{"formula": "SiO₂(101) (α-cristobalite, 4.9 single silanols/nm²)", "case": "band of the rock of CH3 bonded to C (the lower in wavenumber of 2 such; 2 modes per cell) at the reacting site after the step O-H* + Hf(MeCp)2Me(OMe) → O-Hf(MeCp)2(OMe)* + CH4, 1.6 nm² cell", "xc": "r²SCAN+rVV10", "remark": "such values missed their lab check in r2SCAN+rVV10; the product may have lower forms", "harmonic wavenumber (intensity-weighted mean) [cm-1]": 991, "harmonic wavenumber with D in place of H [cm-1]": 781}
{"formula": "H-terminated Si(001)-(2×1)", "case": "band of the Ge-H stretch of GeH bonded to Ge and two Si (2 modes per cell) at the reacting site after the step H* + H* → H2(g) (with one atom from each of two neighbouring top atoms that aren't dimerised (GeH-H and GeH-H); each site atom also has an outer H), 2.4 nm² cell", "xc": "DFT-PBEsol", "remark": "the product may have lower forms", "harmonic wavenumber (intensity-weighted mean) [cm-1]": 2013}
{"formula": "Si₃N₄(0001) (β phase, clean surface)", "case": "band of the antisymmetric deformation of CH3 bonded to N (mixed with the scissor of CH2 bonded to C and N; antisymmetric deformation of CH3 bonded to C; the higher in wavenumber of 2 such; 7 modes per cell) at the reacting site after the step Hf(NEtMe)4 → Hf(NEtMe)3* + NEtMe*, 1.5 nm² cell", "xc": "rev-vdW-DF2", "remark": "such values missed their lab check in r2SCAN+rVV10; the product may have lower forms", "harmonic wavenumber (intensity-weighted mean) [cm-1]": 1456}
{"formula": "hydroxylated monoclinic HfO2(-111), with 2.3 terminal OH and 2.3 bridging OH per nm²", "case": "band of the symmetric C-H stretch of CH3 bonded to C (one mode per cell) at the reacting site after the step OH* + EtSH → SEt* + H2O, 1.3 nm² cell", "xc": "rev-vdW-DF2", "remark": "such values missed their lab check in r2SCAN+rVV10; the product may have lower forms", "harmonic wavenumber [cm-1]": 2929}
{"formula": "hydroxylated α-Al₂O₃(0001) slab bearing 15.3 bridging OH per square nanometer of surface", "case": "band of the wag of SiH2 bonded to Cl and O (mixed with the scissor of SiH2 bonded to Cl and O; bend of OH bonded to two Al; one mode per cell) at the reacting site after the step O-H* + SiH2Cl2 → O-SiH2Cl* + HCl, 1.4 nm² cell", "xc": "r²SCAN+rVV10", "remark": "such values missed their lab check in r2SCAN+rVV10; the product may have lower forms", "harmonic wavenumber [cm-1]": 918, "harmonic wavenumber with D in place of H [cm-1]": 693}